First-principles data

We ran GGA-PBEsol on monoclinic Al$_{2}$CuPt$_{4}$La in C2/m, no. 12 and found that its density of states N(E) averaged over approximately E$_{F}$ ± 0.4 eV is 0.417 states/eV per atom.

When neutral $\mathrm{v_{Cu}}$ in cubic Cu$_{6}$MgO$_{8}$ in Fm$\bar{3}$m, no. 225 (30-atom supercell) is calculated with DFT-LDA, the density of states N(E) averaged over approximately E$_{F}$ ± 0.4 eV is 0.438 states/eV per atom.

We ran MGGAC on neutral $\mathrm{v_{Pd}}$ (site 5 of 5) in tetragonal Pd$_{12}$Sc$_{3}$Mg in P4/mmm, no. 123 (32-atom supercell) and found that its density of states N(E) averaged over approximately E$_{F}$ ± 0.4 eV is 0.624 states/eV per atom.

We ran DFT-LDA on rhombohedral Ru$_{7}$Nb$_{6}$ in R$\bar{3}$m, no. 166 and found that its density of states N(E) averaged over approximately E$_{F}$ ± 0.4 eV is 1.175 states/eV per atom.

We ran r2SCAN+rVV10 on neutral $\mathrm{v_{Zn}}$ in tetragonal SnZn$_{2}$Mg$_{3}$ in P4/mmm, no. 123 (54-atom supercell) (remark: doubtful) and found that its density of states N(E) averaged over approximately E$_{F}$ ± 0.4 eV is 0.294 states/eV per atom.

When neutral $\mathrm{Al_{Pt}}$ (site 2 of 3) in tetragonal Al$_{3}$CuPt$_{4}$Sr$_{2}$ in P$\bar{4}$m2, no. 115 (30-atom supercell) is calculated with MS0, the density of states N(E) averaged over approximately E$_{F}$ ± 0.4 eV is 0.410 states/eV per atom.

We ran HSE on neutral $\mathrm{v_{Ag}}$ (5-fold site) in tetragonal Sn$_{4}$AlAg$_{3}$Sr$_{2}$ in P$\bar{4}$m2, no. 115 (30-atom supercell) and found that its density of states N(E) averaged over approximately E$_{F}$ ± 0.4 eV is 0.263 states/eV per atom.

When triclinic Sc$_{6}$As$_{2}$Te$_{3}$Se in P$\bar{1}$, no. 2 is calculated with GGA-PBEsol, the density of states N(E) averaged over approximately E$_{F}$ ± 0.4 eV is 0.493 states/eV per atom.

When neutral $\mathrm{Mg_{Rh}}$ in trigonal Ag$_{3}$Rh$_{2}$Mg$_{4}$ in P$\bar{3}$m1, no. 164 (36-atom supercell) is calculated with HSE, the density of states N(E) averaged over approximately E$_{F}$ ± 0.4 eV is 0.248 states/eV per atom.

When neutral $\mathrm{C_{i}}$ in cubic Zr$_{3}$YN$_{4}$ in Pm$\bar{3}$m, no. 221 (32-atom supercell) is calculated with GGA-PBEsol, the density of states N(E) averaged over approximately E$_{F}$ ± 0.4 eV is 0.256 states/eV per atom.

When N substituting for C (site 4 of 4) in Ta7VC8 in P-1 (1 in 16) is calculated with r²SCAN, the density of states N(E) averaged over approximately E$_{F}$ ± 0.4 eV is 0.323 states/eV per atom.

When neutral $\mathrm{v_{Sn}}$ (site 1 of 3) in tetragonal Sn$_{4}$InPd$_{3}$Sr$_{2}$ in P$\bar{4}$m2, no. 115 (30-atom supercell) is calculated with r²SCAN, the density of states N(E) averaged over approximately E$_{F}$ ± 0.4 eV is 0.458 states/eV per atom.

When a neutral Ga vacancy (next to 6 Ga and 6 Ti) in TiNbGaC in P-6m2 (32-atom cell) is calculated with optB88-vdW, the density of states N(E) averaged over approximately E$_{F}$ ± 0.4 eV is 0.421 states/eV per atom.

We ran r2SCAN+rVV10 on Sn substituting for V (site 6 of 6) in MgV2O4 in P3m1 (1 in 12) and found that its density of states N(E) averaged over approximately E$_{F}$ ± 0.4 eV is 0.385 states/eV per atom, its spin polarization near E$_{F}$ is 98.02 %, its net spin magnetization integrated over the cell is 21 μB and its highest spin magnetic moment among all atomic sites is 1.625 μB.

We ran r²SCAN on a neutral Zn vacancy in Ca3Ag7Zn2 in C2/m (36-atom cell) and found that its density of states N(E) averaged over approximately E$_{F}$ ± 0.4 eV is 0.451 states/eV per atom.

When orthorhombic W$_{6}$V$_{5}$Ta in Immm, no. 71 is calculated with r²SCAN, the density of states N(E) averaged over approximately E$_{F}$ ± 0.4 eV is 0.839 states/eV per atom.

We ran r²SCAN on monoclinic Pt$_{3}$Nb$_{2}$ in C2/m, no. 12 and found that its density of states N(E) averaged over approximately E$_{F}$ ± 0.4 eV is 0.596 states/eV per atom.

When Sn substituting for Al in Pd2Au2Al in I4/mmm (1 in 5) is calculated with SOGGA, the density of states N(E) averaged over approximately E$_{F}$ ± 0.4 eV is 0.320 states/eV per atom.

We ran r²SCAN on a neutral Ag-on-Pd antisite (site 1 of 4) in ScPd9Ag2 in P4/mmm (24-atom cell) and found that its density of states N(E) averaged over approximately E$_{F}$ ± 0.4 eV is 0.721 states/eV per atom.

When $\mathrm{Mn_{Al}}$ in orthorhombic AlPd$_{2}$ in Pnma, no. 62 (1 out of 8) is calculated with GGA-PBEsol, the density of states N(E) averaged over approximately E$_{F}$ ± 0.4 eV is 0.372 states/eV per atom, the spin polarization near E$_{F}$ is 0.97 %, the net spin magnetization integrated over the cell is 4.302 μB and the highest spin magnetic moment among all atomic sites is 3.858 μB.

We ran OFR2 on hexagonal Ni$_{2}$La$_{2}$SbP in P$\bar{6}$m2, no. 187 and found that its density of states N(E) averaged over approximately E$_{F}$ ± 0.4 eV is 0.572 states/eV per atom.

When $\mathrm{Cd_{Ga}}$ (site 1 of 3) in orthorhombic Ga$_{8}$CuMg$_{2}$ in Cmmm, no. 65 (1 out of 24) is calculated with N12, the density of states N(E) averaged over approximately E$_{F}$ ± 0.4 eV is 0.365 states/eV per atom.

We ran HSE on Au3Sb2 in Ibam and found that its density of states N(E) averaged over approximately E$_{F}$ ± 0.4 eV is 0.343 states/eV per atom.

When neutral $\mathrm{Ni_{Bi}}$ in hexagonal BiIn$_{2}$Ni$_{3}$ in P$\bar{6}$m2, no. 187 (36-atom supercell) is calculated with r²SCAN, the density of states N(E) averaged over approximately E$_{F}$ ± 0.4 eV is 0.558 states/eV per atom.

We ran optPBE-vdW on tetragonal Co$_{6}$TaZrSc$_{4}$ in I4/mmm, no. 139 and found that its density of states N(E) averaged over approximately E$_{F}$ ± 0.4 eV is 0.726 states/eV per atom, its spin polarization near E$_{F}$ is 13.24 %, its highest spin magnetic moment among all atomic sites is 0.700 μB and its alloy formation enthalpy from the P4/mmm parent compounds Sc$_{2}$ZrCo$_{3}$ and Sc$_{2}$TaCo$_{3}$ is 3.835 meV atom⁻¹.

When neutral $\mathrm{O_{i}}$ in orthorhombic CuAg$_{5}$Sc$_{6}$ in Immm, no. 71 (24-atom supercell) is calculated with HSEsol, the density of states N(E) averaged over approximately E$_{F}$ ± 0.4 eV is 0.540 states/eV per atom.

We ran HSE on Ta3NbC2N2 in Pmm2 and found that its density of states N(E) averaged over approximately E$_{F}$ ± 0.4 eV is 0.393 states/eV per atom.

When neutral $\mathrm{O_{i}}$ in tetragonal PdPt$_{6}$V in P4/mmm, no. 123 (32-atom supercell) is calculated with OFR2, the density of states N(E) averaged over approximately E$_{F}$ ± 0.4 eV is 1.036 states/eV per atom.

We ran HSE on neutral $\mathrm{Va_{Si}}$ (site 3 of 6) in rhombohedral NiCo$_{3}$V$_{2}$Si$_{6}$ in R3m, no. 160 (36-atom supercell) and found that its density of states N(E) averaged over approximately E$_{F}$ ± 0.4 eV is 0.312 states/eV per atom.

We ran GGA-PBEsol on rhombohedral Ru$_{3}$Mn$_{3}$V$_{2}$ in R3m, no. 160 and found that its density of states N(E) averaged over approximately E$_{F}$ ± 0.4 eV is 0.870 states/eV per atom, its spin polarization near E$_{F}$ is 52.75 % and its highest spin magnetic moment among all atomic sites is 2.987 μB.

We ran HSE on BaMgCu2Si2 in P-3m1 and found that its density of states N(E) averaged over approximately E$_{F}$ ± 0.4 eV is 0.389 states/eV per atom, its shear modulus (VRH average) is 44.60 GPa, its Hill Young's modulus E$_{H}$ is 109.5 GPa, its elastic modulus C$_{11}$ is 145.6 GPa, its elastic modulus C$_{12}$ is 37.43 GPa and its elastic modulus C$_{13}$ is 31.33 GPa.

We ran HSE on a neutral Ru vacancy (site 3 of 5) in Ru5Rh in C2/m (36-atom cell) and found that its density of states N(E) averaged over approximately E$_{F}$ ± 0.4 eV is 0.715 states/eV per atom.